Computed values

| Crystal | Method | Remark | Unrelaxed work of separation W_sep [J m-2] | Vertical separation dz at the interface [Å] | Contact work function [eV] | Vacuum-level shift ΔE_vac upon sheet adsorption [eV] |
|---|---|---|---|---|---|---|
| Bi₂Se₃ monolayer on a Ni(100) electrode | r²SCAN+rVV10 | the sheet didn't stay whole | 4.426 | 1.564 | 5.024 | -0.078 |